Calculated properties

Crystal; Space group; System; Theory; Remark; Result
interstitial H near the interface of Si3N4 on Si(111); -; 2.4 Å into the Si from interface 2, bonded to 1 Si at charge +1, bonded to 1 Si at charge -1; HSE06; "one site in one model; one charge is only metastable; this method missed its lab check"; "(+1/-1) charge transition level above the VBM of amorphous Si₃N₄ 2.71 eV; E_C − E_t (+1/-1, a-Si₃N₄) 1.74 eV"
transfer of one chlorine atom from SiCl₄* to the surface, leaving SiCl₃*, on Co/Si-terminated CoSi(100) with Si preadsorbed at an areal density of 13.7 nm⁻²; -; 1.17 nm² surface supercell; rev-vdW-DF2; the saddle is mainly another motion than the bond's breaking; "transition-state Si–Cl bond length for the bond being broken 2.18 Å; modulus of the imaginary harmonic frequency of the transition structure on a rigid slab 28 1/cm; q_Bader(ads) at the TS -0.47 e; ZPE correction to the forward barrier -0.03 eV"
[TiO(C₄H₆O₅)(H₂O)₄]²⁺(aq); -; "octahedral, singlet, ligand bound by 1 carboxyl O, protonated at alcohol O and carboxyl O ×2; ligand, in any protonation state: L-malate"; B3LYP-D4/C-PCM with 12 explicit outer waters; -; "average distance from titanium to the coordinated carboxyl oxygen 2.506 Å; mean bond length ⟨Ti–O_oxo⟩ 1.631 Å; average Ti–O distance to the coordinated water molecules 2.048 Å; number of hydrogen bonds donated to outer-sphere water molecules 9; total number of HBs accepted from the outer solvating waters 3"
ZrSiO₄ (zirconium silicate); I4₁/amd, no. 141; Y_Zr-La_Zr complex, charge 0, spin 1, about C1 symmetry, nucleus: Zr with 8 O at 2.05 to 2.30 Å, 2.12 Å from the atom with the most spin; DD-PBE0 on HSE06 geometries; the defect's images may have set the spin's place; "⁹¹Zr nuclear quadrupole coupling constant (NQCC) -22.9 MHz; local spin population from Voronoi analysis -0.013 electrons"
Y adatom on Au(100); -; -; transition-state theory on r²SCAN+rVV10; "this method missed its lab check on barriers; the adatom is metastable, as it's lower once it enters or rearranges the surface"; "per-path rate constant for hopping in the lowest-barrier direction at 25 °C 0.33 s⁻¹; per-path rate constant for hopping in the lowest-barrier direction at 100 °C 130 s⁻¹; per-path rate constant for hopping in the lowest-barrier direction at 250 °C 120000 s⁻¹; per-path rate constant for hopping in the lowest-barrier direction at 400 °C 5.1e+06 s⁻¹"
beta-Si3N4; P63/m; Ga on Si's site, neutral, 1 unpaired electron, averaged over directions; HSE06 (partly with r²SCAN force constants) + T-matrix and Boltzmann transport; "the same calculation in r2SCAN missed its lab check; leaves out scattering by the defect's spin or reorientation; may not be converged in the phonon mesh; this method makes the pure crystal's conductivity far too high; a defect's relative effect may be much too large"; "concentration of defects at which the phonon thermal conductivity at 300 K falls by 10% 3.5e+18 per cm³; concentration of defects at which the phonon thermal conductivity at 300 K falls by 50% 5.2e+19 per cm³"
reaction Al(CH₃)₃* → Al(CH₃)₂* + CH₃* on Al/Rh-terminated RhAl(110) precovered with 3.0 CH₂CHCH₂ per nm²; -; 1.01 nm² surface supercell; optB88-vdW//rev-vdW-DF2; this method puts whole depositions too far uphill; reaction energy relative to isolated adsorbed species, without coadsorbate interactions -0.50 eV
a-InGaO (In:Ga = 1:1); -; "O atom (bonded to 3 In; to 2 In and 1 Ga without the defect; 3.07 Å from the defect) at interstitial H (charge -1; as a hydroxyl; nearest metals Ga at 2.3 Å, Ga at 2.5 Å, In at 2.5 Å, In at 3.2 Å and In at 3.2 Å)"; r2SCAN; "not checked against measurements; a learned potential made the glass; metals trap two of the electrons, and in HSE06 such forms are almost never as stable as charge +1; includes a lasting rearrangement of the glass; without the cell's charged background, about 0.2 eV higher per unit of positive charge; with the core hole its sign may differ"; "ΔE_B(O 1s, initial state) with respect to the pristine-film O average -0.69 eV; initial-state oxygen 1s core-electron binding energy minus that of the same atom without the defect -0.77 eV"